Simulation summary

[mBJ] ScAgTi2O6 in #121 (remark: doubtful): hole conductivity effective mass (directional harmonic mean) = 1.879 m0
[rev-vdW-DF2] PbZnTe2 in P3m1: hole conductivity effective mass (directional harmonic mean) = 0.381 m0
[SCAN] Sc2GaAlO6 in #187, -0.75% uniaxial strain parallel to [1-100]: hole conductivity effective mass (directional harmonic mean) = 1.191 m0
[PBEsol] Cd5HgS3Se3 in Cm, +3% biaxial strain in the (001) plane, other dimensions held: hole conductivity effective mass (directional harmonic mean) = 0.135 m0, half-trace of the in-plane stress tensor (compression negative) = 3.216 GPa
[rSCAN] ScYN2 in #123: hole conductivity effective mass (directional harmonic mean) = 0.356 m0
[PBE+D3] Na2GeO3 (sodium germanate) in #36: hole conductivity effective mass (directional harmonic mean) = 3.315 m0
[PBE] InGaAl2O6 in #146, +2% equibiaxial strain in (0001) (remark: doubtful): hole conductivity effective mass (directional harmonic mean) = 2.829 m0
[TASK] In2GaYN4 in Pm: hole conductivity effective mass (directional harmonic mean) = 1.922 m0
[optB88-vdW] Mg2CdO3 in #71, +1.5% equibiaxial strain in (001): hole conductivity effective mass (directional harmonic mean) = 1.264 m0, strain energy E_s = 4.505 meV atom⁻¹, half-trace of the in-plane stress tensor (compression negative) = 4.260 GPa
[SCAN] hexagonal boron nitride, uniaxially strained by +1.6% along [11-20], zero transverse strain (remark: doubtful): hole conductivity effective mass (directional harmonic mean) = 0.985 m0
[rev-vdW-DF2] Sc2Ge2S5 in #164 (remark: doubtful): hole conductivity effective mass (directional harmonic mean) = 0.553 m0
[PBE] Mg6SeTe5 in #164: hole conductivity effective mass (directional harmonic mean) = 0.333 m0
[PBEsol] YScTa2O8 in #3, +0.8% uniaxial strain parallel to [010] (remark: doubtful): hole conductivity effective mass (directional harmonic mean) = 2.734 m0
[GLLB-SC] Sc2Ti2O7 in #12 (remark: doubtful): hole conductivity effective mass (directional harmonic mean) = 1.893 m0
[PBE] SrCaSn in Pnma: hole conductivity effective mass (directional harmonic mean) = 0.351 m0
[vdW-DF] cotunnite-type SnCl2 in Pnma, +4.5% biaxial strain in the (100) plane: hole conductivity effective mass (directional harmonic mean) = 1.614 m0, strain energy E_s = 10.27 meV atom⁻¹, half-trace of the in-plane stress tensor (compression negative) = 1.153 GPa